PBEsol+DMFT predicts that Ni2CuSn in I4/mmm (+1% biaxial strain in the (001) plane) has a largest lasting moment of a d shell in the paramagnet of 0.067 μB, a largest instantaneous moment of a d shell of 0.944 μB and a mass enhancement of the quasiparticles of 1.320. PBEsol+DMFT gives Heusler Ru$_{2}$MnGa (remark: not the ground state) a largest lasting moment of a d shell in the paramagnet of 2.840 μB and a largest instantaneous moment of a d shell of 3.164 μB. PBEsol+DMFT predicts that Ti$_{2}$P in P$\bar{6}$2m, No. 189 has a largest lasting moment of a d shell in the paramagnet of 0.159 μB, a largest instantaneous moment of a d shell of 1.646 μB and a mass enhancement of the quasiparticles of 1.176. PBEsol+DMFT predicts that TiW$_{2}$C$_{2}$ in Immm, No. 71 has a largest lasting moment of a d shell in the paramagnet of 0.064 μB, a largest instantaneous moment of a d shell of 1.540 μB and a mass enhancement of the quasiparticles of 1.034.